β-Si<sub>3</sub>N<sub>4</sub> (0001) facet functionalized with OH at 6.0/nm² and NH at 6.0/nm², surface O atom (bonded to Si, and to Zn of the adsorbate; accepting an H bond from N; level with the adsorbate-free surface's top heavy atom) beside the adsorbed product of the step O-H* + ZnEt2 → O-ZnEt* + C2H6, coverage 0.67 × 10¹⁴ cm⁻² / r2SCAN+rVV10 (remark: the surface is metastable, as it has a lower form; the product may have lower forms) / interatomic distance between bonded O and Si atoms: 1.60 Å / O–Zn bond length to the adsorbate: 1.79 Å / H···A contact length of the accepted hydrogen bond (D = N): 2.12 Å
free-standing (-111) slab of monoclinic (P21/c) Hf<sub>0.5</sub>Zr<sub>0.5</sub>O<sub>2</sub> with 5 cation layers, Hf/Zr alternating plane by plane, ε<sub>xx</sub> = ε<sub>yy</sub> = -3%, unpassivated / r2SCAN+rVV10 (remark: not checked against measurements) / transverse surface stress (90° to the 6.52 Å cell axis, tensile > 0): 5.55 N/m / magnitude of the surface stress f<sub>xy</sub> (x along the 6.52 Å cell edge): 0.98 N/m
ZB gallium arsenide, nitrogen incorporated on the arsenic sublattice paired with a gallium vacancy (N<sub>As</sub>–V<sub>Ga</sub>), charge -1, C3v symmetry, local vibrational mode: the highest of 2, 2-fold degenerate / r2SCAN (remark: the ground state's spin is unsure; the cell may be too small) / ν<sub>harm</sub>(¹⁵N) − ν<sub>harm</sub>(¹⁴N) for isotopic substitution of the defect N: -19.0 cm-1
zirconium carbide (space group Fm-3m), palladium incorporated on the zirconium sublattice (Pd<sub>Zr</sub>) / r2SCAN / Pd Bader charge: 0.41 e / atomic magnetic moment of palladium: 0 μB / relaxation volume: -3.9 Å^3 / shortest palladium-carbon distance: 2.37 Å
Ia-3 phase of In<sub>2</sub>O<sub>3</sub> with iodine incorporated at 2.08% of its oxygen sites (9.5×10²⁰ dopants per cm³), regularly spaced neutral dopants, constrained to the pristine r2SCAN cell, no SO coupling / LAK on r2SCAN geometries (remark: the same calculation in HSE06 missed its lab check) / ΔE<sub>BM</sub> (pristine host, rigid-band model, equal electron density): 1.184 eV / m*<sub>e</sub>,opt of the undoped host in the RBA at matched carrier density: 0.392 m_0 / unscreened Drude plasma frequency of the pure host with equivalent rigid-band electron doping: 1.83 eV
O_i defect in amorphous Ga-Zn oxide, cation ratio Ga:Zn = 1:2, at a site where it rests at charge 0 as a peroxide ion, with O bonded to Ga at 1.97 Å, Zn at 2.29 Å, and O bonded to Zn at 2.05 Å, Ga at 2.11 Å, Zn at 2.21 Å, Fermi level at the conduction band minimum, against ½O2 / HSE06 (remark: a learned potential made the glass; not checked against measurements, and a related check on crystals missed; a single hole may be bound too weakly; one site in one model) / E<sub>f</sub> (q = -1): 0.01 eV
amorphous 3:1:1 indium-gallium-zinc oxide, O atom (bonded to 4 In; 3.52 Å from the defect) at interstitial H (charge -1; as a hydroxyl; nearest metals Ga at 2.6 Å, Ga at 2.7 Å, In at 2.7 Å, In at 2.8 Å and In at 3.2 Å) / LAK on r2SCAN geometries (remark: such values missed their lab check; a learned potential made the glass; metals trap two of the electrons, and in HSE06 such forms are almost never as stable as charge +1) / C_Q(¹⁷O): 2.53 MHz
GaAl7N8 (space group Cm), interstitial Cr, an ordered alloy / HSE06 (remark: a lower state may be missing; less sure for a partly filled d or f shell; a charge may not be stable; the host's gap may be too narrow; this method missed its lab check) / trap level E<sub>t</sub> − E<sub>v</sub> (1-/2-): 5.22 eV / trap depth E<sub>c</sub> − E<sub>t</sub> (1-/2-): 0.01 eV